First-principles data

Formula; System; Theory; Average effective coordination number of Zr; Mean bond length of zirconium atoms [Å]; Average effective coordination number of O; Mean bond length of oxygen atoms [Å]
polar orthorhombic (Pca21) ZrO₂; in-plane lattice fixed to the polar phase's (101) plane at +1% biaxial strain, most stable orientation of this phase; r²SCAN+rVV10; 6.7; 2.152; 3.4; 2.151